Computed values

| Formula | System | Method | Result |
|---|---|---|---|
| isolated neutral Ti–Ga diatomic system | lowest state identified, spin-unrestricted SCF | scalar-relativistic r2SCAN | ⟨S²⟩ value at R = 1.2 Å 0.78; ⟨S²⟩ value at R = 1.3 Å 0.79; ⟨S²⟩ value at R = 1.4 Å 0.80; ⟨S²⟩ value at R = 1.5 Å 0.81; ⟨S²⟩ value at R = 1.6 Å 0.77; ⟨S²⟩ value at R = 1.8 Å 8.75 |
| isolated neutral Be–Kr diatomic system | lowest state identified, spin-unrestricted SCF | scalar-relativistic r2SCAN | ⟨S²⟩ value at R = 0.8 Å 0.00; ⟨S²⟩ value at R = 0.9 Å 0.00; ⟨S²⟩ value at R = 1 Å 0.00; ⟨S²⟩ value at R = 1.1 Å 0.00; ⟨S²⟩ value at R = 1.2 Å 0.00; ⟨S²⟩ value at R = 1.3 Å 0.00 |
| an isolated pair of neutral Xe and Lu atoms | lowest electronic state found, spin-unrestricted | scalar-relativistic r2SCAN | ⟨S²⟩ value at R = 2.6 Å 0.94; ⟨S²⟩ value at R = 2.8 Å 0.92; ⟨S²⟩ value at R = 3 Å 0.91; ⟨S²⟩ value at R = 3.25 Å 0.90; ⟨S²⟩ value at R = 3.5 Å 0.90; ⟨S²⟩ value at R = 3.75 Å 0.89 |
| isolated neutral W–Hg diatomic system | lowest state identified, spin-unrestricted SCF | scalar-relativistic r2SCAN | ⟨S²⟩ value at R = 1 Å 6.01; ⟨S²⟩ value at R = 1.1 Å 6.01; ⟨S²⟩ value at R = 1.2 Å 6.01; ⟨S²⟩ value at R = 1.3 Å 6.01; ⟨S²⟩ value at R = 1.4 Å 6.01; ⟨S²⟩ value at R = 1.5 Å 6.13 |
| isolated neutral Kr–Bi diatomic system | lowest state identified, spin-unrestricted SCF | scalar-relativistic r2SCAN | ⟨S²⟩ value at R = 1.4 Å 0.76; ⟨S²⟩ value at R = 1.5 Å 0.76; ⟨S²⟩ value at R = 1.6 Å 0.76; ⟨S²⟩ value at R = 1.8 Å 0.75; ⟨S²⟩ value at R = 2 Å 0.75; ⟨S²⟩ value at R = 2.2 Å 0.75 |
| an isolated pair of neutral Sr and Re atoms | lowest electronic state found, spin-unrestricted | scalar-relativistic r2SCAN | ⟨S²⟩ value at R = 2.4 Å 4.05; ⟨S²⟩ value at R = 2.6 Å 4.29 |
| isolated neutral C–Ne diatomic system | lowest state identified, spin-unrestricted SCF | scalar-relativistic r2SCAN | ⟨S²⟩ value at R = 0.7 Å 2.00; ⟨S²⟩ value at R = 0.8 Å 2.01; ⟨S²⟩ value at R = 0.9 Å 2.01; ⟨S²⟩ value at R = 1 Å 2.01; ⟨S²⟩ value at R = 1.1 Å 2.02; ⟨S²⟩ value at R = 1.2 Å 2.02 |
| isolated neutral B–Ba diatomic system | lowest state identified, spin-unrestricted SCF | scalar-relativistic r2SCAN | ⟨S²⟩ value at R = 1.6 Å 0.77; ⟨S²⟩ value at R = 1.8 Å 0.77; ⟨S²⟩ value at R = 2 Å 3.76; ⟨S²⟩ value at R = 2.2 Å 3.76 |
| an isolated pair of neutral Ar and In atoms | lowest electronic state found, spin-unrestricted | scalar-relativistic r2SCAN | ⟨S²⟩ value at R = 0.25 Å 0.75; ⟨S²⟩ value at R = 0.3 Å 0.75; ⟨S²⟩ value at R = 0.35 Å 0.76; ⟨S²⟩ value at R = 0.4 Å 0.75; ⟨S²⟩ value at R = 0.45 Å 3.76; ⟨S²⟩ value at R = 0.5 Å 3.76 |
| an isolated pair of neutral Co and Cd atoms | lowest electronic state found, spin-unrestricted | scalar-relativistic r2SCAN | ⟨S²⟩ value at R = 0.7 Å 0.77; ⟨S²⟩ value at R = 0.8 Å 0.78; ⟨S²⟩ value at R = 0.9 Å 1.17; ⟨S²⟩ value at R = 1 Å 1.93; ⟨S²⟩ value at R = 1.1 Å 3.77; ⟨S²⟩ value at R = 1.2 Å 0.98 |
| isolated neutral B–Cd diatomic system | lowest state identified, spin-unrestricted SCF | scalar-relativistic r2SCAN | ⟨S²⟩ value at R = 0.125 Å 0.76; ⟨S²⟩ value at R = 0.15 Å 0.76; ⟨S²⟩ value at R = 0.2 Å 3.75; ⟨S²⟩ value at R = 0.25 Å 3.75; ⟨S²⟩ value at R = 0.3 Å 3.75; ⟨S²⟩ value at R = 0.35 Å 3.75 |
| isolated neutral Ne–As diatomic system | lowest state identified, spin-unrestricted SCF | scalar-relativistic r2SCAN | ⟨S²⟩ value at R = 1 Å 0.76; ⟨S²⟩ value at R = 1.1 Å 0.76; ⟨S²⟩ value at R = 1.2 Å 0.76; ⟨S²⟩ value at R = 1.3 Å 0.76; ⟨S²⟩ value at R = 1.4 Å 0.76; ⟨S²⟩ value at R = 1.5 Å 0.76 |
| isolated neutral Ne–Zr diatomic system | lowest state identified, spin-unrestricted SCF | scalar-relativistic r2SCAN | ⟨S²⟩ value at R = 0.5 Å 0.00; ⟨S²⟩ value at R = 0.6 Å 0.00; ⟨S²⟩ value at R = 0.7 Å 2.00; ⟨S²⟩ value at R = 0.8 Å 2.00; ⟨S²⟩ value at R = 0.9 Å 2.16; ⟨S²⟩ value at R = 1 Å 2.10 |
| isolated neutral Co–Mo diatomic system | lowest state identified, spin-unrestricted SCF | scalar-relativistic r2SCAN | ⟨S²⟩ value at R = 1.2 Å 3.77; ⟨S²⟩ value at R = 1.3 Å 3.76; ⟨S²⟩ value at R = 1.4 Å 3.77; ⟨S²⟩ value at R = 1.5 Å 3.77; ⟨S²⟩ value at R = 1.6 Å 3.77; ⟨S²⟩ value at R = 1.8 Å 3.86 |
| isolated neutral Ar–Re diatomic system | lowest state identified, spin-unrestricted SCF | scalar-relativistic r2SCAN | ⟨S²⟩ value at R = 0.3 Å 0.76; ⟨S²⟩ value at R = 0.35 Å 0.77; ⟨S²⟩ value at R = 0.4 Å 0.76; ⟨S²⟩ value at R = 0.45 Å 0.76; ⟨S²⟩ value at R = 0.5 Å 0.76; ⟨S²⟩ value at R = 0.6 Å 0.76 |
| isolated neutral Be–Os diatomic system | lowest state identified, spin-unrestricted SCF | scalar-relativistic r2SCAN | ⟨S²⟩ value at R = 0.45 Å 0.00; ⟨S²⟩ value at R = 0.5 Å 0.00; ⟨S²⟩ value at R = 0.6 Å 0.00; ⟨S²⟩ value at R = 0.7 Å 0.00; ⟨S²⟩ value at R = 0.8 Å 0.00; ⟨S²⟩ value at R = 0.9 Å 0.00 |